Computed values

HSE06+rVV10 on r2SCAN+rVV10 geometries predicts that Y/GaS monolayer with one upper-face S monovacancy (one Y atom, no substrate) (remark: not checked against measurements; a trap on the path costs more to leave; from below, a trap on the path costs more to leave; the highest hop lies on one face, not in the crossing; leaving the opening costs more) has a through-sheet diffusion barrier from above, starting at the landing site of 1.34 eV and an activation energy for passing through the sheet from below, starting from the landing site of 0.42 eV.
r2SCAN+rVV10 gives a 5-layer stack of BN in Ab Bc Ca Bc Ca stacking (sites lettered from the bottom, anions in capitals) (remark: not checked against measurements) an average electrostatic potential at the atoms of layer 5 relative to those of layer 4 (layers numbered from the bottom) of 90.2 mV and a transferred electron density Δn from layer 4 (lower) to layer 5 (upper) of -2.98 ×10¹² cm⁻².
ωB97M-V without VV10//ωB97X-D3(BJ) predicts that gaseous GaBr3 (name: gallium tribromide) (remark: not checked against measurements) has an electronic contribution to the mean static polarizability of 13.8 Å^3.
r2SCAN+rVV10 on rescaled r2SCAN geometries gives F trapped at a vacancy of N in WN (Pm-3m) (F next to 4 W and 8 N, including the vacancy's formation, F taken from F2 gas, removed N referred to the pure element) (remark: not checked against measurements) a solution energy without ZPE correction of -1.31 eV and a solution energy E_sol with r²SCAN ZPE of -1.28 eV.
r2SCAN+rVV10 gives wurtzite GaN co-doped with Zn (8.33% of cation sites) and Sn (8.33% of cation sites) (unstressed, disorder represented by a single Ga40Zn4Sn4N48 quasirandom cell) (remark: not checked against measurements) a low-frequency dielectric constant for E ⊥ c, clamped cell of 10.18 and a low-frequency dielectric constant for E ∥ c, clamped cell of 11.53.
r2SCAN molecular dynamics gives one impact of a neutral 15 eV Ar atom on bare W(110) slab (incidence along the surface normal, impact parameter 0.87 Å with respect to first-layer W and 0.84 Å with respect to W at 2.1 Å depth, surface temperature 0 K, depth counted downward from the top host atom) (remark: one trajectory, not a mean) a potential energy change at 1.3 fs of -0.03 eV, a potential energy change at 8.9 fs of -0.01 eV, a potential energy change at 16.6 fs of 0.20 eV, a potential energy change at 24.4 fs of 1.21 eV, a potential energy change at 32.9 fs of 7.13 eV and a potential energy change at 37 fs of 10.88 eV.
B2GP-PLYP-D3(BJ)//ωB97X-D3(BJ) gives the gas-phase dissociation BiPh → Bi + Ph (remark: not checked against measurements) a BDE(0 K) of 2.35 eV.
DFT (LDA) gives Y-substituted wurtzite Ga0.75Sc0.25N (2.08% cation-site substitution) (stress-free, Ga35Sc12YN48 SQS supercell, one configuration, monodomain) (remark: not checked against measurements) an elastic stiffness constant C11 of 296 GPa, an elastic stiffness constant C12 of 145 GPa, an elastic stiffness constant C13 of 125 GPa, an elastic stiffness constant C33 of 257 GPa and an elastic stiffness constant C44 of 76 GPa.
r2SCAN with a full core hole predicts that an O atom (neighbours Ga at 1.82 Å (which has 4 O), In at 2.18 Å (6 O), In at 2.21 Å (6 O); 2.76 Å from the defect) at an O vacancy (charge 0; the missing O was bonded to 2 In and 1 Zn; nearest metals In at 1.4 Å, In at 2.1 Å, Zn at 2.2 Å, In at 3.2 Å and Zn at 3.3 Å) in amorphous In-Ga-Zn oxide (In:Ga:Zn = 5:1:3) (remark: such values missed their lab check; a learned potential made the glass) has an O K-edge absorption onset shift relative to the same atom without the defect of 0.01 eV and an O K-edge XANES centroid shift (same atom, with defect minus without) of -0.14 eV.
r2SCAN+rVV10 predicts that Ga-substituted wurtzite Al0.67Sc0.33N (8.33% cation-site substitution) (cell relaxed to zero stress, single Al28Sc16Ga4N48 SQS, all units switched together via the layered hexagonal phase) has a Psp (half the switching charge along c) of 111.6 μC/cm², a mean anion displacement relative to the cations of 1.070 Å and an effective charge per anion over the polarisation reversal path of -3.02 e.
ωB97M-V//ωB97X-D3(BJ) predicts that the gas-phase dissociative ionization e⁻ + AlCpCl2 → AlCpCl⁺ + Cl + 2 e⁻ (remark: not checked against measurements) has a minimum energy thermochemically required for the reaction at 0 K of 10.69 eV.
HSE06 (relaxed in HSE06) gives an O vacancy in amorphous In-Ga-Zn oxide (In:Ga:Zn = 1:3:6) (154-atom sample no. 3, Fermi level at the conduction band minimum, against ½O2) (remark: a learned potential made the glass; not checked against measurements) an E_form (q = +2, most stable site) of 3.16 eV and an E_form (q = 0, most stable site) of 2.74 eV.
r2SCAN+rVV10 predicts that a top Ni atom (originally bonded to 5 O) carrying 2 Cl and 1 NMe3 (the surface has 2 H on its O atoms) on NiO (100) surface, no adsorbates (1.38 nm^2 surface supercell) has a Bader charge of the Ni atom of 1.14 e, a Σq_Bader over the ligands of -1.20 e, an outward relaxation of the Ni atom of 1.42 Å, a minimum Ni-surface bond length of 2.05 Å and a remaining surface coordination of the Ni atom, ligands excluded of 2.
r2SCAN ΔSCF gives an In atom (neighbours O at 2.01, 2.02, 2.10 and 2.24 Å; nearest metal Zn at 3.09 Å; 2.17 Å from the defect) at an O vacancy (charge +2; the missing O was bonded to 2 In and 1 Ga; nearest metals In at 2.2 Å, Ga at 2.3 Å, In at 2.4 Å, In at 3.3 Å and Ga at 3.6 Å) in underdense amorphous InGaZnO4 of density 5.53 g/cm³ (remark: not checked against measurements; a learned potential made the glass; without the cell's charged background, about 0.2 eV higher per unit of positive charge) a XPS chemical shift ΔEb of the In 3d level relative to its mean in the defect-free film of 0.85 eV.
DFT (r2SCAN) predicts that an O atom (bonded to 1 Ga and 2 Zn; 3.50 Å from the defect) at an O vacancy (charge +2; the missing O was bonded to 1 In and 3 Zn; nearest metals Zn at 1.9 Å, Zn at 2.1 Å, In at 2.2 Å, Zn at 2.5 Å and Zn at 3.6 Å) in a-InGaZnO (In:Ga:Zn = 1:1:4) (remark: such values missed their lab check; a learned potential made the glass) has a ¹⁷O NMR quadrupolar coupling parameter C_Q of 4.40 MHz and a η (EFG) of 0.19.
DD-r2SCAN gives Au_i in baddeleyite-type HfO2 (total magnetic moment 1 μB for q = 0 and 0 μB for q = -1) (remark: one charge is never the lowest (negative U); such values missed their lab check) a photon energy of vertical emission on electron capture at charge 0, if radiative of 1.31 eV and an E_abs for electron photoemission to the conduction band from q = -1 (vertical) of 4.21 eV.
hybrid DFT (HSE06) predicts that V_Si-mediated S_Si diffusion in 4H-SiC (path: the lowest for long-range travel within one plane, charge -2) (remark: a rival form or path lies close; not checked against measurements) has a ΔVm (> 0 if the migration barrier rises under compression) of 0.9 Å^3, a dE_m/dε for in-plane biaxial strain, (001) plane (ε > 0 in tension) of -55 meV/%, a lowest (signed) strain coefficient of the migration energy among orientations, under uniaxial tension along [100] of -78 meV/% and an upper limit over orientations of the slope of hopping barrier versus tensile strain, uniaxial loading along [100] of 63 meV/%.
DFT (r2SCAN) gives an O atom (neighbours Ga at 1.88 Å (which has 4 O), Ga at 1.93 Å (5 O), Ga at 1.98 Å (5 O)) in amorphous In-Ga oxide (In:Ga = 1:1) (defect-free, quenched sample 2) (remark: not checked against measurements; a learned potential made the glass) an initial-state contribution to the O 1s binding energy shift from the average over O atoms in the defect-free film of 0.47 eV.
DFT (r2SCAN) predicts that Mg diffusing by the vacancy mechanism in NiAl (Pm-3m, cubic) (Ni sublattice, paired with V_Ni, rich limits at the elemental references or the onset of spontaneous vacancy formation, other compounds not considered) (remark: this method missed its lab check; an upper bound; diffusion in real samples may be far faster) has an activation energy for diffusion including vacancy formation in the nickel-rich limit of 3.81 eV and an activation energy for diffusion including vacancy formation in the aluminum-rich limit of 2.76 eV.
hybrid DFT (HSE06) predicts that near-interfacial V_O defect with one N atom added, a-HfO2 on a-In2O3 (depth in a-In2O3 = 2.4 Å, relative to interface 1) (remark: one site in one model; this method missed its lab check) has an isotropic part of the 14N hyperfine tensor at the atom with the largest spin, charge state +3 of 17.6 MHz.
harmonic transition-state theory on r2SCAN+rVV10//rev-vdW-DF2 predicts that the reaction Ti(CH2)(CH3)Cp2* → Ti(CH3)Cp2* + CH2* on Si-terminated C54-TiSi2(111) (remark: the same calculation in rev-vdW-DF2 missed its lab check on barriers) has a log10 of the forward rate constant in s⁻¹ at 200 °C of 3.9, a log10 of the forward rate constant in s⁻¹ at 300 °C of 5.5, a log10 of the forward rate constant in s⁻¹ at 400 °C of 6.5 and a log10 of the reverse rate coefficient in s⁻¹ per surface site at 300 °C, for unit coverages of the reacting species of 6.5.
HISS gives self-trapped holes (a peroxide at charge +2) in amorphous Ga-Zn oxide (Ga:Zn = 5:1) (on atoms within a few Å of an O site at the top of the valence band, originally bonded to Zn at 1.89 Å, Ga at 1.90 Å, Zn at 1.95 Å) (remark: a learned potential made the glass; not checked against measurements, and a related check on crystals missed; a single hole may be bound too weakly; one site in one model) an effective Hubbard correlation energy U of the defect of -1.01 eV.
ωB97M-V//r2SCAN+rVV10 gives the reaction O-H* + BuCHCH2 → O-(BuCHCH2·H)* (BuCHCH2 = 1-hexene) on amorphous SiO2 with 4.1 OH/nm² (simulation cell cross-section 1.45 nm²) (remark: not checked against measurements; one patch of a glass that a learned potential made; the slab has a lower form) an E(adsorbed products) − E(separated reactants), with the surface annealed of -1.20 eV.
r2SCAN+rVV10 predicts that a regular Si-O bond near the interface of HfO2/SiO2 on Si(001) (1.7 Å into the amorphous SiO2 from interface 1, the upper (001) face of Si against SiO2, total charge 0, reaction: among the atoms of Si-O + H2O, a step that breaks Hf-O and O-H and forms O-H and Si-O) (remark: one path at one site in one model; a more direct path may be much lower; not checked against measurements) has a forward energy barrier of 3.01 eV and a barrier height for the reverse reaction of 0.63 eV.
r2SCAN+rVV10 predicts that an adatom of C on free-standing monolayer InSe (remark: the same atoms are lower as another defect; not checked against measurements) has a binding energy of the free neutral atom to the sheet (positive if bound) of 2.00 eV.
optB88-vdW//rev-vdW-DF2 predicts that MoBr4(g) + 4 SiH3N(CH3)2(g) → MoSi2(s) + 4 HN(CH3)2(g) + 2 SiBr2(g) + 4 H2(g) (remark: this method missed its lab check, putting depositions too far uphill) has a reaction energy (electronic) of 0.46 eV, a Gibbs free energy of reaction at 200 °C and 1 bar partial pressure of each gas of -2.30 eV, a Gibbs free energy of reaction at 300 °C and 1 bar partial pressure of each gas of -2.88 eV and a Gibbs free energy of reaction at 400 °C and 1 bar partial pressure of each gas of -3.45 eV.
transition-state theory on rev-vdW-DF2//r2SCAN+rVV10 predicts that the reaction O-H* + Ru(EtCp)(dmpd) → O-Ru(EtCp)* + Hdmpd (Ru(EtCp)(dmpd) = (2,4-dimethylpentadienyl)(ethylcyclopentadienyl)ruthenium) on amorphous Ta2O5 with 4.7 OH per nm² (1.27 nm² cell, gas at 10 Pa) (remark: this method missed its lab check on sticking probabilities; a lower path may exist; one patch of a glass that a learned potential made; the product can fall back, so it assumes a further step that takes 1 s; the saddle may be that of another motion; the slab has a lower form; with estimated vibrations) has a log10(net TOF / s⁻¹) at 150 °C, without competing reactions of -7.1, a log10(net TOF / s⁻¹) at 250 °C, without competing reactions of -5.7, a log10(net TOF / s⁻¹) at 350 °C, without competing reactions of -4.0 and a log10(net TOF / s⁻¹) at 450 °C, without competing reactions of -2.8.
r2SCAN+rVV10 predicts that CoCp2 adsorbed on hydroxylated wurtzite ZnO(10-10), with 3.0 terminal OH, 3.0 bridging OH and 3.0 H2O per nm² (adsorbed without dissociation, 0.75/nm²) (remark: not checked against measurements; the gap nearly closes, so it's sensitive to the cell and method) has an adsorption energy E_ads (negative = exothermic) of -0.76 eV.
transition-state theory with Eckart tunneling on r2SCAN-D4//ωB97X-D3(BJ) gives the gas-phase protolysis Ga(CH3)3 + CH3OH → Ga(CH3O)(CH3)2 + CH4 (remark: the same calculation in ωB97M-V missed its lab check on rates) a common logarithm of the high-pressure limiting rate coefficient in cm³ molecule⁻¹ s⁻¹ at 100 °C of -16.0, a common logarithm of the high-pressure limiting rate coefficient in cm³ molecule⁻¹ s⁻¹ at 200 °C of -15.6, a common logarithm of the high-pressure limiting rate coefficient in cm³ molecule⁻¹ s⁻¹ at 300 °C of -15.3 and a common logarithm of the high-pressure limiting rate coefficient in cm³ molecule⁻¹ s⁻¹ at 400 °C of -15.0.
transition-state theory on PBEsol with r2SCAN+rVV10's prefactor gives a single Mo atom adsorbed on the Ir(111) surface at a biaxial tensile strain of 3% (remark: not checked against measurements) an adatom hop rate per path along the easy diffusion direction at 25 °C of 50 s⁻¹, an adatom hop rate per path along the easy diffusion direction at 100 °C of 7500 s⁻¹, an adatom hop rate per path along the easy diffusion direction at 250 °C of 2.3e+06 s⁻¹ and an adatom hop rate per path along the easy diffusion direction at 400 °C of 5.6e+07 s⁻¹.
HSE06 (relaxed in HSE06) gives V_O in a-In-Ga-O (In:Ga = 1:5) (realization no. 4 of the 180-atom cell) (remark: a learned potential made the glass; not checked against measurements; the RPA puts such levels lower in energy; corrected for the glass's own relaxation) an E_CBM − ε(+2/0), each charge state in its own ground-state site of 0.21 eV.
rev-vdW-DF2//r2SCAN+rVV10 predicts that the reaction Pb* + F* + CH3OH(g) → Pb(OCH3)* + HF(g) at a top Pb atom (originally bonded to 7 F) on (111) face of β-PbF2 (1.35 nm^2 surface supercell) (remark: not checked against measurements) has a ΔE of ligand uptake of 1.09 eV.